HSE12s run on sulfur (S) (P-1) finished: calculated minimum direct band gap = 3.361 eV
GW (G0W0 from PBEsol) run on MgZnSe2 (R3m) finished: calculated minimum direct band gap = 2.703 eV